Calculated properties

fluorinated m-HfO₂(1̄11) at a coverage of 18.3 F atoms nm⁻², surface Hf atom (bonded to 3 O and 4 F, and to F of the adsorbate; 2.2 Å below the adsorbate-free surface's top heavy atom) beside reacted F2 (split into 2 × F (on Hf)), areal coverage of 0.76 per square nanometer
functional: r²SCAN on r²SCAN+rVV10 geometries
remark: the surface is metastable, as it has a lower form; other products may be lower
Bader charge on Hf in the ground state: 2.75 e
Q_Bader of Hf (final state, incl. core-hole charge): 2.92 e

HfZrO4 (space group Pc), Y on Hf's site next to a vacancy of O, polar orthorhombic phase, Hf and Zr in alternate (001) planes, charge +1, on the O site with 2 Hf at 2.04 to 2.13 Å and 1 Zr at 2.17 Å
functional: r2SCAN
QTAIM charge of a single Hf atom 3.1 Å away from the defect centre: 2.60 e
QTAIM charge of a single O atom 3.1 Å away from the defect centre: -1.31 e
QTAIM charge of a single Zr atom 3.1 Å away from the defect centre: 2.62 e
QTAIM charge of a single O atom 3.2 Å away from the defect centre: -1.36 e
QTAIM charge of a single O atom 3.3 Å away from the defect centre: -1.34 e
QTAIM charge of a single O atom 3.4 Å away from the defect centre: -1.34 e